First-principles data

According to WC, Sn1 Zr3 (space group Pm3̄m) has a density of states within about 0.2 eV of the Fermi level of 1.283 states/eV per atom and a mean Fermi velocity of 2.987 10⁵ m/s.
According to HSEsol, the (110) face of Al5 Co3 Ru2 (space group P4/mmm) (8.2 Å film) has a density of states within about 0.2 eV of the Fermi level of 0.353 states/eV per atom.
At the PBEsol level, DyCuAl (space group P-62m) shows a density of states within about 0.2 eV of the Fermi level of 2.868 states/eV per atom, a spin polarisation near the Fermi level of -78.57 % and a largest spin moment on one atom of 4.739 μB.
According to BEEF-vdW, a thin film exposing the (110) face of Ag4 Au1 (about 9 Å thick ({210} on the underlying cubic axes), with Pd for the outermost Ag) (remark: doubtful) has a density of states within about 0.2 eV of the Fermi level of 0.338 states/eV per atom.